Calculated properties

Pb2SnSeTe2 (Imm2)
functional: revTPSS
remark: doubtful: the gap is so narrow that the bands may be inverted
electron effective mass: 0.13 m_e

Mg2In3GaO8 (R-3m)
functional: DFT-PBE
electron effective mass: 0.25 m_e

GeSiP2 (Cm)
functional: PBE+D3(BJ)
remark: doubtful
electron effective mass: 0.32 m_e

SnSiO4 (I4_1md, no. 109)
functional: DFT-PBEsol
electron effective mass: 0.28 m_e

HfZr2SnS8 (Cm, no. 8), 2D form, 1 ML
functional: r²SCAN+D3(BJ)
electron effective mass: 0.39 m_e

K2BiNbO6 (Fm-3m, no. 225)
functional: PW91
electron effective mass: 0.25 m_e

PbGeO2 (Pc)
functional: DFT (LDA)
electron effective mass: 0.59 m_e

delta-GaSe (P6_3mc, no. 186), 2D form, 1 ML
functional: DFT (LDA)
electron effective mass: 0.15 m_e

TaVP2O10 (Cm, no. 8)
functional: DFT-PBEsol
remark: doubtful
electron effective mass: 3.78 m_e

Sn3S2Se4 (Cm, no. 8), 2D form, 1 ML
functional: PBE+D3(BJ)
remark: doubtful
electron effective mass: 0.34 m_e

Ga2TeSe (P6_3mc, no. 186), 2D form, 3L
functional: PBE+D3(BJ)
electron effective mass: 0.14 m_e

ZnSiN2 (P3m1, no. 156)
functional: DFT-PBE
electron effective mass: 0.24 m_e

Na6SbPS8 (P-4, no. 81)
functional: r²SCAN+D3(BJ)
electron effective mass: 0.65 m_e

CdSO4 (Cmcm, no. 63)
functional: DFT-r2SCAN
electron effective mass: 0.44 m_e

HfSn5C6 (P31m)
functional: SCAN
electron effective mass: 0.21 m_e

In2TeSe (P3m1, no. 156)
functional: r²SCAN+D3(BJ)
electron effective mass: 0.10 m_e